Relaxed structures from a DFT study of Te on Si's site at the perfect 60° dislocation in Si (Fd-3m)

They can include metastable forms and reference structures, such as a clean host or a free molecule. Learned potentials proposed many of the starting structures, and made any amorphous part.

The defect in the dipole's cell (Si575Te), relaxed in r2SCAN:
576
Lattice="18.2425 -18.9558 -1.0481 21.6862 18.9558 0.6063 0 0 15.3992" pbc="T T T"
Si 23.806 -0.395 -0.201
Si 25.939 0.467 -0.217
Si 17.615 -2.762 -0.068
Si 19.826 -16.203 0.011
Si 22.108 -15.408 0.022
Si 20.04 -6.721 0.045
Si 22.249 -5.924 0.041
Si 15.468 -3.599 0.003
Si 22.074 -3.56 -0.049
Te 29.105 -3.315 0.01
Si 24.273 -2.735 -0.044
Si 15.522 -15.4 0.071
Si 15.654 -13.06 0.137
Si 22.266 -13.044 0.07
Si 24.536 -12.29 0.111
Si 17.855 -12.237 0.089
Si 17.892 -9.883 0.105
Si 24.568 -9.903 0.104
Si 20.1 -9.082 0.079
Si 13.495 -6.836 0.144
Si 26.772 -6.712 0.117
Si 15.635 -5.951 0.084
Si 11.296 -3.181 0.14
Si 13.538 -9.153 0.175
Si 26.821 -9.12 0.162
Si 29.05 -6.042 0.216
Si 11.339 -9.884 0.343
Si 10.89 -0.933 0.329
Si 9.126 -6.144 0.482
Si 31.962 -2.517 0.458
Si 38.807 -0.426 0.518
Si 32.357 -0.227 0.468
Si 34.597 0.474 0.53
Si 6.911 -6.786 0.605
Si 9.142 -3.858 0.588
Si 35.001 2.785 0.738
Si 4.993 -2.746 0.756
Si 30.798 3.837 0.897
Si 33.025 6.766 0.881
Si 5.436 -0.411 0.97
Si 7.71 0.309 1.037
Si 1.152 0.412 0.976
Si 30.81 6.123 1.001
Si 29.068 0.893 1.141
Si 8.401 2.618 1.132
Si 28.596 9.864 1.141
Si 28.645 3.143 1.331
Si 10.84 3.287 1.34
Si 10.84 5.741 1.295
Si 26.44 6.812 1.333
Si 13.093 9.052 1.318
Si 26.398 9.131 1.307
Si 17.675 5.912 1.432
Si 24.293 5.941 1.392
Si 13.094 6.628 1.36
Si 19.886 6.71 1.43
Si 19.836 9.073 1.404
Si 15.347 9.856 1.379
Si 22.046 9.88 1.378
Si 15.401 12.249 1.381
Si 22.096 12.239 1.399
Si 17.674 13.019 1.421
Si 24.302 13.068 1.351
Si 24.461 15.419 1.421
Si 15.619 2.724 1.492
Si 22.304 2.75 1.534
Si 17.827 3.547 1.51
Si 24.452 3.59 1.466
Si 17.859 15.384 1.478
Si 20.135 16.187 1.483
Si 13.971 -0.458 1.671
Si 20.53 -0.411 1.717
Si 27.167 -0.263 1.724
Si 16.109 0.387 1.657
Si 22.706 0.407 1.722
Si 18.741 -3.569 1.873
Si 25.489 -3.518 1.913
Si 14.369 -2.809 1.923
Si 20.921 -2.759 1.858
Si 16.537 -16.234 1.976
Si 18.769 -15.398 1.95
Si 18.932 -13.038 2.004
Si 21.169 -12.24 1.997
Si 21.213 -9.872 2.005
Si 16.793 -9.097 2.036
Si 23.45 -9.088 2.02
Si 16.732 -6.744 2.01
Si 23.401 -6.707 1.98
Si 18.914 -5.928 1.963
Si 25.635 -5.899 2.025
Si 12.359 -3.91 2.044
Si 14.58 -12.259 2.07
Si 14.61 -9.924 2.097
Si 27.971 -9.929 2.111
Si 12.431 -6.192 2.121
Si 27.678 -2.574 2.091
Si 30.251 -6.662 2.18
Si 10.235 -9.166 2.306
Si 32.544 -5.887 2.259
Si 31.195 0.716 2.274
Si 10.227 -6.866 2.367
Si 32.789 -3.513 2.379
Si 35.081 -2.771 2.397
Si 8.123 -2.952 2.547
Si 35.535 -0.424 2.451
Si 37.795 0.383 2.467
Si 5.864 -5.965 2.553
Si 5.938 -3.638 2.649
Si 33.967 3.621 2.678
Si 10.844 -0.9 2.773
Si 31.76 2.943 2.767
Si 34.059 5.949 2.78
Si 2.196 -0.397 2.902
Si 4.482 0.405 2.939
Si 8.567 -0.671 2.958
Si 4.956 2.741 2.995
Si 29.717 6.824 2.976
Si 29.696 9.127 3.037
Si 7.301 3.462 3.06
Si 7.418 5.852 3.093
Si 27.552 6.04 3.238
Si 9.707 6.592 3.198
Si 11.972 9.872 3.234
Si 25.309 9.933 3.226
Si 12.147 2.623 3.32
Si 14.285 5.874 3.308
Si 16.519 6.69 3.346
Si 23.188 6.731 3.315
Si 16.484 9.069 3.315
Si 23.135 9.084 3.295
Si 18.722 9.859 3.33
Si 18.777 12.227 3.345
Si 25.344 12.259 3.261
Si 21.017 13.031 3.337
Si 25.556 2.801 3.405
Si 14.393 3.492 3.381
Si 21.171 3.559 3.44
Si 27.65 3.713 3.362
Si 21.005 5.917 3.361
Si 21.202 15.391 3.4
Si 23.442 16.221 3.377
Si 12.685 0.304 3.499
Si 18.988 2.749 3.456
Si 17.215 -0.423 3.624
Si 19.378 0.402 3.614
Si 23.919 -0.391 3.666
Si 26.084 0.49 3.674
Si 15.479 -3.602 3.848
Si 22.089 -3.557 3.802
Si 17.624 -2.767 3.789
Si 24.303 -2.741 3.824
Si 19.834 -16.193 3.865
Si 15.476 -15.43 3.906
Si 22.112 -15.392 3.873
Si 22.275 -13.028 3.92
Si 17.842 -12.252 3.937
Si 20.096 -9.087 3.928
Si 20.04 -6.722 3.893
Si 15.635 -5.957 3.939
Si 22.252 -5.924 3.893
Si 11.216 -3.001 3.852
Si 15.633 -13.077 3.975
Si 24.547 -12.267 3.958
Si 17.885 -9.892 3.954
Si 24.59 -9.875 3.954
Si 26.846 -9.08 4.014
Si 13.508 -6.873 4.049
Si 26.836 -6.656 3.969
Si 29.089 -5.77 4.04
Si 29.115 -3.322 3.971
Si 13.542 -9.183 4.054
Si 11.336 -9.904 4.199
Si 31.548 -2.642 4.205
Si 32.084 -0.301 4.212
Si 9.134 -6.099 4.319
Si 34.426 0.413 4.333
Si 6.921 -6.759 4.446
Si 9.133 -3.8 4.41
Si 38.828 -0.424 4.38
Si 5.018 -2.749 4.624
Si 34.934 2.738 4.568
Si 33.016 6.744 4.741
Si 1.149 0.424 4.825
Si 30.807 3.786 4.774
Si 5.538 -0.424 4.861
Si 30.802 6.084 4.865
Si 7.88 0.287 4.976
Si 8.434 2.623 4.994
Si 28.599 9.888 4.985
Si 26.427 6.853 5.127
Si 26.394 9.164 5.127
Si 10.855 3.294 5.199
Si 10.847 5.742 5.152
Si 24.295 5.945 5.234
Si 13.098 6.623 5.218
Si 13.096 9.043 5.18
Si 15.349 9.854 5.235
Si 22.047 9.881 5.228
Si 15.402 12.246 5.242
Si 24.309 13.062 5.213
Si 15.607 2.725 5.339
Si 28.721 2.981 5.319
Si 24.445 3.59 5.318
Si 17.672 5.908 5.284
Si 19.885 6.707 5.283
Si 19.836 9.072 5.256
Si 22.098 12.24 5.252
Si 17.676 13.016 5.276
Si 24.478 15.417 5.287
Si 20.161 16.191 5.35
Si 22.299 2.754 5.376
Si 17.822 3.541 5.36
Si 17.897 15.38 5.358
Si 13.837 -0.503 5.493
Si 20.543 -0.413 5.546
Si 16.002 0.377 5.491
Si 22.708 0.41 5.536
Si 18.748 -3.573 5.724
Si 20.929 -2.761 5.706
Si 27.25 -0.316 5.663
Si 16.515 -16.23 5.817
Si 18.757 -15.4 5.798
Si 21.166 -12.24 5.848
Si 23.41 -6.706 5.83
Si 18.922 -5.931 5.814
Si 12.284 -3.741 5.806
Si 25.536 -3.509 5.772
Si 14.367 -2.812 5.757
Si 27.787 -2.637 5.834
Si 18.927 -13.04 5.853
Si 14.595 -12.277 5.925
Si 21.214 -9.873 5.854
Si 16.797 -9.097 5.887
Si 23.453 -9.085 5.87
Si 16.739 -6.743 5.86
Si 12.382 -6.065 5.937
Si 25.645 -5.891 5.869
Si 14.626 -9.952 5.956
Si 27.974 -9.919 5.96
Si 30.232 -6.614 5.995
Si 10.237 -9.146 6.147
Si 32.521 -5.869 6.1
Si 32.656 -3.479 6.149
Si 10.217 -6.844 6.206
Si 35.006 -2.753 6.207
Si 31.379 0.651 6.227
Si 35.476 -0.416 6.259
Si 37.762 0.389 6.294
Si 5.882 -5.96 6.409
Si 8.187 -2.953 6.42
Si 29.098 0.88 6.399
Si 5.985 -3.63 6.514
Si 34.005 3.621 6.54
Si 31.817 2.934 6.637
Si 34.074 5.948 6.633
Si 2.18 -0.393 6.735
Si 4.446 0.418 6.75
Si 4.957 2.748 6.838
Si 29.708 6.848 6.817
Si 8.77 -0.728 6.915
Si 7.302 3.479 6.901
Si 7.42 5.866 6.938
Si 29.699 9.147 6.878
Si 9.708 6.604 7.046
Si 27.575 3.889 7.128
Si 27.502 6.172 7.056
Si 23.14 9.089 7.144
Si 11.963 9.903 7.075
Si 25.327 9.908 7.086
Si 25.363 12.245 7.118
Si 12.15 2.591 7.179
Si 25.558 2.798 7.242
Si 14.391 3.48 7.237
Si 14.284 5.864 7.163
Si 21.013 5.916 7.21
Si 16.516 6.685 7.198
Si 23.195 6.738 7.161
Si 16.483 9.065 7.168
Si 18.72 9.855 7.182
Si 18.775 12.222 7.198
Si 21.014 13.026 7.189
Si 23.437 16.224 7.226
Si 18.99 2.749 7.304
Si 21.174 3.556 7.29
Si 21.207 15.384 7.26
Si 17.211 -0.419 7.436
Si 12.749 0.278 7.423
Si 19.386 0.402 7.441
Si 23.817 -0.4 7.502
Si 25.956 0.447 7.489
Si 22.093 -3.56 7.647
Si 17.606 -2.762 7.623
Si 19.827 -16.2 7.712
Si 22.112 -15.402 7.723
Si 20.041 -6.724 7.744
Si 22.251 -5.925 7.74
Si 15.461 -3.6 7.698
Si 24.302 -2.739 7.659
Si 15.487 -15.432 7.77
Si 15.638 -13.082 7.836
Si 22.274 -13.034 7.77
Si 17.843 -12.25 7.788
Si 24.547 -12.271 7.81
Si 17.886 -9.891 7.805
Si 24.591 -9.876 7.805
Si 20.097 -9.086 7.778
Si 13.493 -6.836 7.843
Si 26.839 -6.649 7.817
Si 15.633 -5.952 7.782
Si 29.092 -3.3 7.827
Si 11.295 -3.181 7.84
Si 13.536 -9.154 7.874
Si 26.847 -9.075 7.864
Si 29.09 -5.755 7.89
Si 11.338 -9.884 8.043
Si 10.891 -0.933 8.029
Si 31.543 -2.632 8.07
Si 9.126 -6.143 8.182
Si 38.803 -0.424 8.219
Si 32.237 -0.324 8.152
Si 34.512 0.398 8.224
Si 6.912 -6.785 8.305
Si 9.142 -3.858 8.287
Si 34.955 2.733 8.433
Si 5.001 -2.747 8.459
Si 30.796 3.838 8.597
Si 33.025 6.766 8.581
Si 5.441 -0.411 8.67
Si 7.714 0.31 8.738
Si 1.152 0.412 8.678
Si 30.81 6.125 8.701
Si 29.046 0.911 8.846
Si 8.403 2.619 8.832
Si 28.596 9.865 8.842
Si 28.639 3.16 9.033
Si 10.842 3.289 9.04
Si 10.842 5.743 8.995
Si 26.438 6.815 9.034
Si 13.087 9.061 9.02
Si 26.398 9.133 9.008
Si 17.675 5.912 9.133
Si 24.289 5.949 9.084
Si 13.094 6.634 9.062
Si 19.887 6.709 9.129
Si 19.838 9.072 9.105
Si 15.343 9.863 9.08
Si 22.048 9.878 9.078
Si 22.098 12.237 9.101
Si 15.39 12.258 9.084
Si 17.666 13.023 9.122
Si 24.305 13.066 9.052
Si 24.473 15.417 9.125
Si 15.62 2.722 9.192
Si 22.302 2.752 9.229
Si 17.826 3.547 9.21
Si 24.446 3.602 9.15
Si 17.837 15.391 9.182
Si 20.125 16.188 9.187
Si 13.971 -0.459 9.37
Si 20.524 -0.41 9.41
Si 27.171 -0.282 9.439
Si 16.109 0.386 9.356
Si 22.701 0.409 9.414
Si 20.902 -2.76 9.535
Si 18.762 -15.398 9.648
Si 18.728 -3.571 9.56
Si 25.521 -3.499 9.617
Si 14.368 -2.809 9.621
Si 16.527 -16.236 9.673
Si 18.93 -13.038 9.702
Si 21.168 -12.238 9.695
Si 21.215 -9.871 9.702
Si 16.79 -9.1 9.734
Si 23.452 -9.081 9.718
Si 16.729 -6.747 9.707
Si 23.41 -6.701 9.677
Si 18.91 -5.93 9.659
Si 25.642 -5.882 9.711
Si 12.359 -3.91 9.744
Si 27.758 -2.599 9.675
Si 14.575 -12.265 9.769
Si 14.607 -9.928 9.795
Si 27.972 -9.923 9.808
Si 30.225 -6.615 9.843
Si 12.431 -6.192 9.821
Si 10.234 -9.165 10.006
Si 32.515 -5.877 9.958
Si 32.633 -3.492 10.015
Si 31.17 0.708 9.972
Si 10.227 -6.865 10.067
Si 34.989 -2.76 10.068
Si 35.51 -0.43 10.146
Si 8.127 -2.952 10.249
Si 37.778 0.383 10.161
Si 5.865 -5.965 10.254
Si 5.943 -3.639 10.352
Si 33.959 3.61 10.375
Si 10.846 -0.901 10.474
Si 31.754 2.933 10.464
Si 34.055 5.941 10.477
Si 2.198 -0.398 10.601
Si 4.484 0.405 10.638
Si 8.569 -0.671 10.659
Si 4.958 2.742 10.694
Si 29.716 6.824 10.677
Si 29.696 9.127 10.737
Si 7.302 3.464 10.759
Si 7.42 5.855 10.791
Si 27.551 6.043 10.94
Si 9.708 6.597 10.896
Si 11.959 9.904 10.925
Si 25.31 9.932 10.928
Si 12.149 2.623 11.02
Si 14.287 5.874 11.005
Si 16.519 6.693 11.046
Si 23.187 6.732 11.013
Si 16.481 9.074 11.015
Si 23.136 9.084 10.995
Si 18.721 9.861 11.03
Si 18.772 12.229 11.045
Si 25.346 12.259 10.962
Si 21.014 13.03 11.036
Si 25.537 2.829 11.089
Si 14.395 3.491 11.081
Si 21.17 3.56 11.137
Si 27.644 3.716 11.066
Si 21.005 5.918 11.06
Si 21.204 15.39 11.095
Si 23.444 16.219 11.074
Si 12.688 0.304 11.199
Si 18.988 2.749 11.154
Si 17.214 -0.425 11.322
Si 19.375 0.402 11.311
Si 26.056 0.532 11.341
Si 23.903 -0.383 11.36
Si 15.479 -3.603 11.546
Si 22.046 -3.559 11.475
Si 17.623 -2.768 11.484
Si 24.241 -2.744 11.473
Si 19.831 -16.194 11.56
Si 15.472 -15.433 11.606
Si 22.11 -15.393 11.57
Si 22.273 -13.029 11.618
Si 17.84 -12.254 11.635
Si 20.092 -9.089 11.625
Si 20.035 -6.725 11.589
Si 15.634 -5.958 11.638
Si 22.244 -5.924 11.583
Si 29.053 -3.304 11.648
Si 11.22 -3.001 11.555
Si 15.631 -13.079 11.674
Si 24.545 -12.268 11.656
Si 17.882 -9.894 11.652
Si 24.587 -9.876 11.651
Si 26.842 -9.08 11.71
Si 13.507 -6.875 11.747
Si 26.827 -6.655 11.659
Si 29.073 -5.757 11.737
Si 13.54 -9.186 11.753
Si 11.334 -9.908 11.897
Si 31.5 -2.637 11.932
Si 32.071 -0.303 11.914
Si 9.135 -6.099 12.019
Si 34.417 0.408 12.036
Si 6.922 -6.759 12.147
Si 9.136 -3.8 12.113
Si 38.821 -0.426 12.069
Si 5.018 -2.749 12.323
Si 34.929 2.734 12.267
Si 33.014 6.739 12.438
Si 1.144 0.423 12.519
Si 30.802 3.775 12.474
Si 5.539 -0.424 12.56
Si 30.799 6.075 12.564
Si 7.881 0.288 12.675
Si 8.434 2.623 12.692
Si 28.6 9.888 12.685
Si 10.846 5.744 12.848
Si 26.427 6.853 12.83
Si 26.395 9.164 12.829
Si 10.856 3.295 12.898
Si 24.292 5.951 12.934
Si 13.097 6.629 12.909
Si 13.09 9.052 12.863
Si 15.342 9.863 12.933
Si 22.048 9.878 12.928
Si 15.387 12.258 12.938
Si 24.309 13.062 12.912
Si 15.609 2.724 13.039
Si 28.718 2.96 13.019
Si 24.438 3.601 13.014
Si 17.672 5.908 12.983
Si 19.885 6.707 12.982
Si 19.836 9.071 12.954
Si 22.098 12.238 12.951
Si 17.664 13.021 12.973
Si 17.857 15.388 13.022
Si 24.478 15.417 12.985
Si 20.136 16.191 13.027
Si 22.294 2.759 13.075
Si 17.823 3.541 13.06
Si 13.839 -0.504 13.193
Si 20.537 -0.411 13.245
Si 16.005 0.376 13.192
Si 22.699 0.416 13.233
Si 27.512 -2.563 13.295
Si 27.194 -0.249 13.322
Si 18.744 -3.572 13.424
Si 25.39 -3.532 13.417
Si 20.92 -2.759 13.399
Si 16.521 -16.229 13.514
Si 18.76 -15.401 13.495
Si 21.164 -12.244 13.546
Si 23.391 -6.716 13.525
Si 18.921 -5.93 13.512
Si 12.288 -3.742 13.507
Si 14.373 -2.812 13.459
Si 18.927 -13.041 13.551
Si 14.596 -12.276 13.624
Si 21.207 -9.877 13.552
Si 16.797 -9.096 13.585
Si 23.443 -9.095 13.566
Si 16.739 -6.742 13.559
Si 12.384 -6.067 13.637
Si 25.62 -5.906 13.553
Si 14.626 -9.951 13.655
Si 27.967 -9.927 13.654
Si 30.237 -6.641 13.668
Si 10.238 -9.148 13.846
Si 32.519 -5.862 13.812
Si 32.702 -3.471 13.836
Si 10.219 -6.845 13.906
Si 35.027 -2.749 13.904
Si 31.391 0.644 13.934
Si 35.489 -0.41 13.957
Si 37.77 0.388 13.99
Si 5.881 -5.96 14.109
Si 8.186 -2.952 14.121
Si 29.101 0.846 14.099
Si 5.983 -3.629 14.214
Si 34.008 3.622 14.241
Si 31.819 2.933 14.338
Si 34.074 5.949 14.331
Si 2.175 -0.394 14.431
Si 4.441 0.416 14.447
Si 4.954 2.746 14.536
Si 29.708 6.844 14.515
Si 8.769 -0.728 14.615
Si 7.3 3.476 14.599
Si 7.416 5.862 14.636
Si 29.7 9.145 14.577
Si 9.706 6.598 14.743
Si 27.578 3.878 14.828
Si 27.505 6.162 14.755
Si 23.14 9.087 14.846
Si 11.962 9.884 14.77
Si 25.326 9.909 14.787
Si 25.362 12.246 14.817
Si 12.15 2.592 14.878
Si 25.548 2.811 14.94
Si 14.391 3.481 14.934
Si 14.282 5.866 14.857
Si 21.012 5.917 14.911
Si 16.516 6.685 14.895
Si 23.196 6.735 14.866
Si 16.481 9.065 14.861
Si 18.718 9.856 14.878
Si 18.772 12.224 14.891
Si 21.011 13.027 14.884
Si 21.192 15.386 14.942
Si 23.425 16.225 14.917
Si 18.991 2.749 15.005
Si 21.175 3.557 14.993
Si 17.213 -0.419 15.139
Si 12.749 0.277 15.122
Si 19.389 0.401 15.144
